CoPtCu3 (Cm) by DFT (PBEsol) → electronic DOS in a window of about ±0.4 eV centered on the Fermi energy 0.676 states/eV per atom, spin polarization around the Fermi energy -47.30 %, arithmetic mean of the Voigt and Reuss shear moduli 81.09 GPa, Young's modulus E in the Hill approximation 214.5 GPa, highest spin magnetic moment among all atomic sites 1.636 μ_B, polycrystalline Poisson's ratio ν (Hill average) 0.323